{"formula": "D022 NbPd3", "sg": "I4/mmm", "case": "-2.4% biaxial strain in the (001) plane", "xc": "GGA-PBEsol", "R(589 nm) [%]": 54.45, "n(589 nm)": 4.866, "extinction coefficient k at 589 nm": 2.885, "n(193 nm)": 0.923, "extinction coefficient k at 193 nm": 2.304}
{"formula": "tetragonal ordered MgS0.5Se0.5", "sg": "I41/amd", "xc": "r²SCAN", "formation energy per atom [eV atom⁻¹]": -1.6}
{"formula": "tetragonal Ag4Cu3", "sg": "I4/mmm", "xc": "HSE", "cell volume per atom [Å³/atom]": 15}
{"formula": "tetragonal Pb3ZrTi2O9", "sg": "P4/mmm", "xc": "GGA-PBEsol", "cell volume per atom [Å³/atom]": 13}
{"formula": "rhombohedral Co2Pt2Ni3", "sg": "R-3m", "case": "-3.6% uniaxial strain along [1-100], other dimensions held", "xc": "GGA-PBEsol", "average distance from each atom to its closest neighbor [Å]": 2.445, "minimum first-shell distance around Pt [Å]": 2.532, "largest Pt–ligand distance in the first coordination shell [Å]": 2.635}
{"formula": "C6H16Cu2N2O12", "sg": "P-1", "case": "at 0.5 GPa", "xc": "MACE-MPA-0+D3(BJ) (machine-learned potential)", "remark": "without LO-TO splitting", "highest phonon wavenumber at q = 0 (without LO–TO splitting) [cm⁻¹]": 3375}
{"formula": "Bi2CN2O2", "sg": "P-3m1", "xc": "HSEsol", "absorption edge at α = 10 μm⁻¹ [eV]": 3.321, "R(589 nm) [%]": 19.08, "n(589 nm)": 2.551, "extinction coefficient k at 589 nm": 0.000, "n(193 nm)": 2.490, "extinction coefficient k at 193 nm": 2.147}
{"formula": "CaCuCl6", "sg": "R-3", "xc": "SevenNet-0 (machine-learned potential)", "modulus of rigidity (Hill average) [GPa]": 6.31, "E_Hill [GPa]": 17.10, "C11 [GPa]": 20.57, "C12 [GPa]": 13.87, "C13 [GPa]": 22.31, "C33 [GPa]": 50.73}